Simulation summary

* trigonal Bi2Mn2Ca (space group P-3m1): DFT-HSE06 calculated electronic band gap 0.93 eV
* hexagonal AgKCs6O2 (space group P-6m2): DFT-r2SCAN cell volume per atom 53.3 Å^3/atom
* hexagonal SrNaP (space group P-62m): DD-RSH-CAM with spin-orbit coupling calculated DD-RSH-CAM minimum direct gap minus fundamental gap 0.00 eV
* tetragonal ordered Cs0.5Rb0.5N3 (space group P4/mbm): DFT-r2SCAN frequency of the highest optical mode at q = 0 neglecting LO–TO splitting 2105 1/cm, frequency of the most intense Raman mode in the 120–400 cm⁻¹ range 153 1/cm, Raman scattering efficiency of the strongest peak in the 120–400 cm⁻¹ range 471.7 10⁻⁹ per cm and steradian, differential Raman cross-section per unit volume summed over all non-LO lines between 120 and 400 cm⁻¹ 803.6 10⁻⁹ per cm and steradian, fraction of the full spectrum's integrated Raman intensity due to the strongest line from 120 to 400 cm⁻¹ 42 %
* tetragonal CsClF (space group I4/mmm): DD-r²SCANH with spin-orbit coupling calculated electronic band gap 6.88 eV
* rock-salt cesium chloride: r²SCAN+rVV10 formation energy per atom -2.30 eV per atom; vs experiment: CsCl (Pm-3m): formation enthalpy -443.04 kJ/mol (298 K)
* CsCl-type PdMg (space group Pm-3m): DFT-r2SCAN crystal density 6.91 g cm⁻³, energy relative to the most stable decomposition products -78 meV per atom, atomisation energy per atom 3.62 eV per atom, electronic density of states at the Fermi level N(E_F) 0.40 per eV per atom
* monoclinic lithium yttrium iodide (space group C2): DFT-HSE06 calculated electronic band gap 4.06 eV